First-principles data

second intermediate in the aqueous oxidation of the Ge-Sn bond of GeF3-SnH3 (a cluster model of GeSn) by HO2⁻, 3 further explicit waters, etchant at 1 mol/L, multistep oxidation; at this point: adduct by ωB97M-V/SMD//B3LYP-D4 → Ge-Sn WBO (bond to leaving group) 0.85, IAO charge on the central Ge atom 1.35 e, intrinsic atomic orbital (IAO) charge of the departing tin 0.49 e